| Crystal | Symmetry | Method | Conduction-band effective mass [m₀] |
|---|---|---|---|
| KAlHf2O6 | Amm2, #38 | DFT (r2SCAN) | 0.51 |
| SrCu3InTe4 | Ama2, #40 | DFT (r2SCAN) | 0.49 |